Computed values

Q: What does DFT-r2SCAN give for MnNi4 (No. 87)?
A: The formation energy from the elements is -0.11 eV atom⁻¹.

Task: estimate the DFT-PBEsol result for Ge6STe5 (P-3m1).
Answer: formation energy from the elements -0.10 eV atom⁻¹

Q: What does DFT (LDA) give for barium indate (Ba2In2O5) (No. 121) (remark: doubtful: it includes the strain energy of another functional's geometry)?
A: The formation energy from the elements is -2.35 eV atom⁻¹.

Task: estimate the SevenNet-0 (machine-learned potential) result for RbCsO (F-43m).
Answer: formation energy from the elements -0.91 eV atom⁻¹

Q: What does DFT-PBEsol give for ScIr2RhB2 (No. 65)?
A: The formation energy from the elements is -0.65 eV atom⁻¹.

Q: What does SCAN give for GeSnSe2 (No. 123)?
A: The formation energy from the elements is -0.22 eV atom⁻¹.

Task: estimate the WC result for NbRh3Al2 (P4/mmm) (remark: doubtful: it includes the strain energy of another functional's geometry).
Answer: formation energy from the elements -0.90 eV atom⁻¹

Q: What does DFT-r2SCAN give for rhombohedral LaAlO3 (R-3c)?
A: The formation energy from the elements is -3.62 eV atom⁻¹.
Measurements on it find a formation enthalpy of -3588 kJ/mol for La2Al2O6 (298 K).

Task: estimate the DFT-r2SCAN result for Sc3Ir2Sn3 (No. 189).
Answer: formation energy from the elements -0.82 eV atom⁻¹

Task: estimate the DFT (LDA) result for PbScO2F (No. 11) (remark: doubtful: it includes the strain energy of another functional's geometry).
Answer: formation energy from the elements -2.97 eV atom⁻¹

Task: estimate the DFT-HSE06 result for Sr4P3N (No. 8).
Answer: formation energy from the elements -0.79 eV atom⁻¹

Q: What does DFT-r2SCAN give for Sr2AgCuS4 (No. 12)?
A: The formation energy from the elements is -1.22 eV atom⁻¹.

Q: What does DFT-PBEsol give for AgBTe2 (No. 12)?
A: The formation energy from the elements is 0.12 eV atom⁻¹.

Task: estimate the PBEsol+D3(BJ) result for LiTlC (No. 216).
Answer: formation energy from the elements 0.71 eV atom⁻¹

Q: What does r²SCAN+rVV10 give for Rh2Ni4In2BC (No. 139)?
A: The formation energy from the elements is -0.19 eV atom⁻¹.

Task: estimate the DFT-PBEsol result for LaYOs2Ge2Si4 (No. 38).
Answer: formation energy from the elements -0.63 eV atom⁻¹